Simulation summary

When AlH3Cl adsorbed on Al-terminated Al3Ta(110) is calculated with r2SCAN+rVV10//rev-vdW-DF2 (remark: the same calculation in rev-vdW-DF2 missed its lab check), the formation energy, ΔE_form, using solid Al, HCl gas and H2 gas as references is -2.52 eV.
We ran r2SCAN+rVV10//rev-vdW-DF2 on the reaction Ti(NH)Cl2* → Ti(HCl)NCl* on N/Ti-terminated TiN(100) (remark: this method puts whole depositions too far uphill) and found that its ΔE_r (each adsorbed species calculated separately) is 3.08 eV.
When a C atom (bonded to O, and to N and Si of the surface) of intact adsorbed CO on bare β-Si3N4(0001) (coverage 0.67 per nm²) is calculated with r2SCAN ΔSCF on r2SCAN+rVV10 geometries (remark: its lab check passed, but had no case like this; the surface is metastable, as it has a lower form; less sure, as electrons probably drifted into a level that the hole pulls down), the C 1s binding energy (referenced to the vacuum level of the adsorbate-free surface, calibrated to one measured line) is 292.88 eV.
When a germanium–nitrogen defect pair (Ge_Si–N_O) in low quartz (SiO2) (charge 0, spin 1/2, about C1 symmetry, nucleus: N with 1 Si at 1.71 Å and 1 Ge at 1.80 Å, part of the defect and with the most spin) is calculated with PBEsol on HSE06 geometries, the ¹⁴N isotropic hyperfine coupling constant is 18.3 MHz, the ¹⁴N anisotropic hyperfine constant b (A∥ = a + 2b) is 37.8 MHz, the C_Q(¹⁴N) is 4.77 MHz and the local spin population from Voronoi analysis is 0.841 electrons.
When an O atom (of a hydroxyl; neighbours Zn at 2.01 Å (which has 4 O), In at 2.17 Å (5 O), Zn at 2.32 Å (5 O); H at 0.990 Å; 0.99 Å from the defect) at interstitial H (charge +1; as a hydroxyl; nearest metals Zn at 2.4 Å, Zn at 2.4 Å, In at 2.5 Å, Zn at 2.8 Å and In at 2.9 Å) in amorphous mixed oxide of indium, gallium and zinc in the atomic proportions 5:1:6 is calculated with r²SCAN (remark: such values missed their lab check; a learned potential made the glass), the C_Q(¹⁷O) is -4.14 MHz and the EFG asymmetry parameter η is 0.49.
When rock salt GaN with Ge on 12.5% of the cation sites and compensating vacancies on 4.17% of the cation sites (stress-free, one quasi-random Ga40Ge6N48 cell) is calculated with r²SCAN (remark: the same calculation in r2SCAN+rVV10 missed its lab check), the energy above the wurtzite phase is 824.4 meV per formula unit.
When the gas-phase reaction Si(NMe2)3(OiPr) → Si(NMe2)3(OH) + propene is calculated with transition-state theory on PBE0-D3(BJ) (remark: not checked against measurements), the common logarithm of the unimolecular rate coefficient in the high-pressure limit (s⁻¹), 200 °C is -14.4, the common logarithm of the unimolecular rate coefficient in the high-pressure limit (s⁻¹), 300 °C is -9.5 and the common logarithm of the unimolecular rate coefficient in the high-pressure limit (s⁻¹), 400 °C is -6.0.
We ran PBEsol + Landauer transport on the (32-53) twin boundary in WC-type WC (remark: the same calculation in r2SCAN missed its lab check on pure metals' clean boundaries) and found that its specific resistance (resistance × area) is 6.01 fΩ m², its ⟨R⟩, average electron reflection probability is 64.9 % and its specific Landauer conductance (per unit area) is 0.1080 ×10¹⁵ S/m².
We ran r2SCAN ΔSCF on r2SCAN+rVV10 geometries on a surface O atom (bonded to H and 2 Al; donating an H bond to O; 2.5 Å below the adsorbate-free surface's top heavy atom) beside intact adsorbed AlMe3 on OH-terminated amorphous Al2O3 (7.2 OH nm⁻²) (adsorbed at an areal density of 0.90/nm²) (remark: its lab check passed, but had no case like this; one small patch, and a learned potential made the glass; the surface is metastable, as it has a lower form; at best metastable, as a reacted form is lower; a bond of the surface opens) and found that its O 1s binding energy (referenced to the vacuum level of the adsorbate-free surface, calibrated to one measured line) is 537.98 eV, its O 1s chemical shift referenced to the substrate's own O 1s line is 1.95 eV, its initial-state part of BE(O 1s) − BE(substrate O 1s) is 1.39 eV and its final-state contribution to the O 1s core-level shift relative to the substrate peak is 0.56 eV.
When an isolated pair of neutral Cl and Y atoms (lowest electronic state found, spin-unrestricted) is calculated with scalar-relativistic r2SCAN, the N↑ − N↓ at 0.2 Å separation is 0.00, the N↑ − N↓ at 0.25 Å separation is 0.00, the N↑ − N↓ at 0.3 Å separation is 0.00, the N↑ − N↓ at 0.35 Å separation is 0.00, the N↑ − N↓ at 0.4 Å separation is 2 and the N↑ − N↓ at 0.45 Å separation is 0.00.
When the gas-phase dissociative electron attachment e⁻ + GaMe2(iPr) → GaMe(iPr)⁻ + CH3 is calculated with B2GP-PLYP-D3(BJ)//ωB97X-D3(BJ) (remark: not checked against measurements), the thermochemical onset at 0 K is 2.14 eV.
We ran DD-RSH-CAM on interstitial carbon (C_i) in zinc-blende GeSi (remark: a lower state may be missing; this method missed its lab check on levels) and found that its emission bandwidth at room temperature for electron capture by a center of charge +1 is 0.23 eV.
We ran PBEsol on randomly placed Si vacancies in IrSi [Pnma] (defect-to-lattice-site ratio 12.0:100, corresponding to 24% of the silicon positions) (remark: part may come from the host's own distortion; a cell changed shape, which a film might not allow) and found that its r.m.s. atomic displacement √⟨u²⟩ relative to the lattice sites is 0.23 Å and its largest principal strain against the perfect crystal at equal volume (in any cell, uncertain by up to 2 points) is 8.8 %.
When germanium at the phosphorus position (Ge_P) in ZB InP (N_defect = 1e20 cm^-3, charge state -1, free-carrier scattering omitted) is calculated with HSE06 (partly with r2SCAN force constants) + T-matrix and Boltzmann transport (remark: the same calculation in r2SCAN missed its lab check on dopants that give free carriers; the defect's scattering is probably a little low), the mean defect-induced phonon scattering rate at 0.5 THz is 0.012 ns⁻¹, the mean defect-induced phonon scattering rate at 1 THz is 0.32 ns⁻¹, the mean defect-induced phonon scattering rate at 1.5 THz is 6.9 ns⁻¹, the mean defect-induced phonon scattering rate at 2 THz is 42 ns⁻¹ and the mean defect-induced phonon scattering rate at 3 THz is 30 ns⁻¹.
We ran ωB97M-V/SMD//B3LYP-D4 with 12 explicit outer waters on the solution-phase equilibrium HO2⁻ + [Al(HO2)(H2O)5]²⁺ ⇌ [Al(HO2)2(H2O)4]⁺ + H2O (solvent: water) (ligand, in any protonation state: peroxide) (remark: this method missed its lab check; the method's mean absolute error on like measurements is 1.8 log units) and found that its log₁₀ K_bind (25 °C) is 2.9 and its standard-state reaction Gibbs free energy (25 °C) is -16.3 kJ mol⁻¹.
When SiI2CH2CHCH2* → SiICH2CHCH2* + I* on the Si-terminated CoSi2(111) surface is calculated with RPBE//rev-vdW-DF2, the intrinsic activation energy of the surface step, from the adsorbed reactant is 0.22 eV.